Simulation summary

Compound, Symmetry, Case, Method, Remark, Result
monoclinic Al₃N₄Y, Cm, "Cr incorporated on the Y sublattice, chemically ordered alloy", r2SCAN with HSE06 band edges, this method missed its lab check, q_min (lowest stable charge state) -1 e
a-GaZnO (Ga:Zn = 5:1), -, "Ga atom (bonded to 4 O; 2.40 Å from the defect) at interstitial H (charge -1; as a hydroxyl; nearest metals Ga at 2.4 Å, Ga at 2.6 Å, Ga at 2.6 Å, Ga at 2.8 Å and Zn at 2.8 Å)", r2SCAN meta-GGA, "not checked against measurements; a learned potential made the glass; it may ionize in a larger cell; metals trap two of the electrons, and in HSE06 such forms are almost never as stable as charge +1; includes a lasting rearrangement of the glass; without the cell's charged background, about 0.2 eV higher per unit of positive charge; with the core hole its sign may differ", "ΔEB(Ga 1s, initial state) with respect to the pristine-film Ga average 0.21 eV; ΔEB(Ga 1s, initial state) with respect to the same site in the defect-free cell 0.02 eV"
YPt2Si2, I4/mmm, r2SCAN structure, r2SCAN + Boltzmann transport with a constant mean free path, this method missed its lab check, apparent carrier concentration from the magnitude of the mean Hall coefficient at 295 K 6.20 ×10²² cm⁻³; ratio of Hall mobility to mean free path (in nm) at 295 K 0.897 cm²/Vs
the aqueous cleavage of the Ge-Si bond of GeH(SiH3)(OH)-SiH3 (a cluster model of SiGe) by HF2⁻, -, "3 further explicit waters, etchant at 1 mol/L, direct path with no adduct", ωB97M-V/C-PCM//B3LYP-D4, this method missed its lab check; the change with temperature is unreliable; ωB97M-V's barriers for Ge and SiGe are far above those from measured etch rates, common logarithm of the transition-state theory (TST) rate per bond per second in 1 molar etchant at 80 °C -9.5
a free-standing (001) film of 2 cation layers cut from α-PbO2-type (Pbcn) TiO2, -, "indexed on a 4.5 × 5.5 × 4.9 Å cell, bare", one-shot HSE06 on r2SCAN+rVV10 orbitals and geometries, "not checked against measurements; the film left that phase as it relaxed, and what it became depends on the search", "surface excess energy per unit area relative to the parent crystal, averaged over both sides 0.973 J m⁻²"
layer of adsorbed AlCl on aluminum-terminated RuAl (100), -, 1.07 nm² of surface per periodic cell, optB88-vdW//rev-vdW-DF2, not checked against measurements, "average E_ads at 0.9 adsorbates/nm², negative for exothermic adsorption -1.44 eV; average E_ads at 3.7 adsorbates/nm², negative for exothermic adsorption -2.06 eV; average E_ads at 4.7 adsorbates/nm², negative for exothermic adsorption -2.04 eV; average E_ads at 5.6 adsorbates/nm², negative for exothermic adsorption -1.98 eV; average E_ads at 6.5 adsorbates/nm², negative for exothermic adsorption -1.93 eV; average E_ads at 8.4 adsorbates/nm², negative for exothermic adsorption -1.79 eV"
pair of neutral Se and W atoms in vacuum, -, lowest unrestricted SCF solution located, scalar-relativistic r2SCAN, -, net number of unpaired spins at a separation of 0.35 Å 0.00; net number of unpaired spins at a separation of 0.4 Å 2; net number of unpaired spins at a separation of 0.45 Å 2; net number of unpaired spins at a separation of 0.5 Å 0.00; net number of unpaired spins at a separation of 0.6 Å 0.00; net number of unpaired spins at a separation of 0.7 Å 0.00
4H-SiC, P63mc, "C on Si's site next to Sc on Si's site, 4H polytype, charge 0, Cs symmetry, local vibrational mode: the 3rd highest of 4, mostly of atoms other than the defect's C, in a phonon gap", PBEsol at r2SCAN's lattice, "its lab check passed, but had no case like this", vibrational frequency in the harmonic approximation 665 cm-1
gas-phase reaction Ge(OiPr)4 + NH3 → Ge(NH2)(OiPr)3 + iPrOH, -, -, ωB97M-V//PBE0-D3(BJ), not checked against measurements; the barrier from the reactants' complex may be much higher, "HTS − ΣH(separated reactants) at 298 K, one step 73.3 kJ mol⁻¹; single-step Gibbs energy of the transition state relative to separated reactants at 298 K and 1 bar 123 kJ mol⁻¹; single-step Gibbs energy of the transition state relative to separated reactants at 500 K and 1 bar 156 kJ mol⁻¹; single-step Gibbs energy of the transition state relative to separated reactants at 700 K and 1 bar 189 kJ mol⁻¹"
"B/P co-doped amorphous silica (3 B and 2 P per 14 Si, Si₂₈B₆P₄O₇₅ supercell)", -, "one He atom, at one cell's bottleneck, in a ring of 5 Si, 3 B, 1 P and 9 O atoms, centred 1.91 Å from the nearest atom of the undisturbed glass, closest contact He to B 2.22 Å, at the transition state", r2SCAN+rVV10, the glass is a bond-switching model, highest harmonic eigenfrequency of the guest with the glass immobilised 480 cm-1; 2nd highest harmonic eigenfrequency of the guest with the glass immobilised 270 cm-1
amorphous WO₃ with 4.1 × 10¹⁴ OH/cm² (model of W native oxide), -, "reaction OH* + EtOH → OEt* + H2O (EtOH = ethanol), cell footprint 1.46 nm²", HSE06-D3(BJ)//r2SCAN+rVV10, r2SCAN+rVV10 missed its lab check on barriers; one patch of a glass that a learned potential made, activation barrier relative to the adsorbed state 1.40 eV; ΔE‡ relative to the separated reactants 0.53 eV
cleavage of the Si-N bond in Si(NH₂)₂(OH)-NHSiH₃ (a Si3N4 model cluster) by aqueous F⁻, -, "with 3 extra explicit water molecules and 1 M etchant, via an associative route", LC-ωPBE-D3(BJ)/SMD//B3LYP-D4, this method missed its lab check, "relative Gibbs energy of the post-reaction complex (25 °C, separated reactants as zero) 20.8 kJ mol⁻¹"
elementary step Mo(NH₃)Cl₂* → Mo(NH₂)Cl₂* + H* on β-Mo₂N(001) (Mo/N termination), -, -, rev-vdW-DF2, this method missed its lab check; a much lower path may exist, Ea from the adsorbed reactant 1.28 eV
W(NtBu)2(NMe2)2 adsorbed on bare bixbyite In2O3(111), -, "molecular adsorbate, areal density 0.56 nm⁻²", rev-vdW-DF2//r2SCAN+rVV10, not checked against measurements, "adsorption energy, negative when adsorption is favourable -2.07 eV"
orthorhombic ScSi, Cmcm, paired Sc and Si vacancies, PBEsol + transition-state theory with r2SCAN vibrations, the same calculation in r2SCAN missed its lab check on diffusion in compounds; a lower path may exist, "log10 Dd ∥ a (defect diffusivity in cm²/s, T = 300 °C) -16.4"
polar orthorhombic (Pca21) ZrO₂ with Ge on 6.25% of the cation sites, -, "ε = 0% (biaxial), (111) film, Zr₃₀Ge₂O₆₄ SQS supercell, uniform P reversal, oxygen moving across the cation planes via a Pbcm structure", DFT-LDA, the same calculation in r2SCAN+rVV10 missed its lab check; real films switch at far lower fields, "theoretical intrinsic coercivity from the steepest slope of the polarization-reversal path, forward 16.4 MV/cm; intrinsic coercive field from the maximum slope of the switching path, backward 17.7 MV/cm"